The (1 0 0) surface of Na2CN2 (#12) (7.1 Å thick film) was studied in r2SCAN+D3(BJ), where its E_vac − E_CBM equals 1.40 eV.